Simulation summary

Q: What does HSE06 + transition-state theory with a kT/h prefactor give for a silicon dangling bond with one oxygen and two silicon neighbors close to the interface of a HfO<sub>2</sub>/SiO<sub>2</sub> bilayer on Si(001) (model 2) (0.5 Å into the Si from interface 1, the upper (001) face of Si against SiO2, total charge +1, reaction: Si-H + H on an anion → bare Si + H2) (remark: one path at one site in one model; this method missed its lab check)?
A: The log10 of the reverse-reaction rate per second with zero-point vibrational energy correction, 125 °C is 3.0 and the log10 of the reverse-reaction rate per second with zero-point vibrational energy correction, 400 °C is 7.3.

Q: What does transition-state theory on r2SCAN+rVV10 give for the reaction [C4H9O3P]H* + Mo(NtBu)2(NMe2)2 → [C4H9O3P]Mo(NtBu)2(NMe2)* + HNMe2 (Mo(NtBu)2(NMe2)2 = bis(tert-butylimido)bis(dimethylamido)molybdenum) at a full inhibitor layer of butylphosphonic acid (bound by BuPO3H2 → PC4H10O3* + ½ H2; 5.9 per nm²) on clean (110) facet of Mo (10 Pa gas pressure, 1.54 nm² cell) (remark: not checked against measurements; from a constrained structure, not a true saddle; the final products' energy is unknown; with estimated vibrations)?
A: The log10 of net reaction events per site per second at 150 °C, disregarding competing reactions is -73.9, the log10 of net reaction events per site per second at 250 °C, disregarding competing reactions is -61.0 and the log10 of net reaction events per site per second at 350 °C, disregarding competing reactions is -52.2.

Q: What does HSE06 on r2SCAN+rVV10 geometries give for rock salt AlN with Sc on 41.7% of the cation sites (stress-free, one quasi-random Al28Sc20N48 cell) (remark: the same calculation in r2SCAN+rVV10 missed its lab check)?
A: The energy relative to the wurtzite phase is -19.9 meV per formula unit.

Q: What does DFT (r2SCAN) give for the O<sub>i</sub> defect in gallium(III) arsenide (GaAs) (defect charge of -2)?
A: The avg. Bader charge (4 Ga sites, 2.1 Å from defect center) is 0.88 e, the avg. Bader charge (6 As sites, 3.0 Å from defect center) is -0.67 e and the avg. Bader charge (5 Ga sites, 4.8 Å from defect center) is 0.66 e.

Task: estimate the DFT (r2SCAN) result for an O atom (bonded to 3 In and 1 Ga; 3.53 Å from the defect) at interstitial H (charge -1; as a hydroxyl; nearest metals Ga at 2.4 Å, In at 2.6 Å, Ga at 2.9 Å, Ga at 3.0 Å and Ga at 3.1 Å) in amorphous In-Ga oxide (In:Ga = 1:1) (remark: such values missed their lab check; a learned potential made the glass; metals trap two of the electrons, and in HSE06 such forms are almost never as stable as charge +1; includes a lasting rearrangement of the glass).
Answer: NQCC C_Q for ¹⁷O 2.80 MHz and η<sub>Q</sub> 0.45

Q: What does DFT (r2SCAN) give for Al-for-N substitution in the TiN(001)/a-HfO<sub>2</sub>/TiN(001) stack (z = 2.6 Å from the electrode's outer plane, interface 1, 5 Ti coordination, 8.6×10¹³ cm⁻²) (remark: one site in one model; the defect moves or rebonds away from this site)?
A: The shortest interatomic distance from the Al atom to a bonded neighbor, O is 1.84 angstrom and the atoms-in-molecules (AIM) net charge on the aluminum atom is 2.50 e.

Task: estimate the DFT (r2SCAN) result for rhombohedral Ni3Se2 (R32) (r2SCAN structure).
Answer: (ρ₀λ)_a, constant mean free path 18.1 ×10⁻¹⁶ Ω m², ρ₀λ product along c (constant mean free path approximation) 18.4 ×10⁻¹⁶ Ω m² and resistivity times electron mean free path (same λ for all states, from the directional mean of the conductivity) 18.2 ×10⁻¹⁶ Ω m²

Task: estimate the PBE0-D3(BJ)//ωB97X-D3(BJ) result for the gas-phase DEA reaction GaCl(OH)<sub>2</sub> + e⁻ → Ga(OH)<sub>2</sub> + Cl⁻ (remark: not checked against measurements).
Answer: thermodynamic threshold (T = 0 K) 0.69 eV